Simulation summary

Compound, Space group, System, Functional, Result
GaMg6Ge2, Immm, "(0 0 1)-oriented surface, outermost layer half a plane of Mg2Ga, subsurface Mg2Ge", r2SCAN, out-of-plane displacement of outer magnesium atoms (positive away from the slab centre) -0.12 Å; out-of-plane displacement of outer gallium atoms (positive away from the slab centre) 0.01 Å
SnNiLa, Pnma, "neutral vacancy on the lanthanum sublattice (VLa), La-rich growth conditions", r2SCAN, unrelaxed defect formation energy 3.41 eV; variation of the total magnetic moment 0.0 μ_B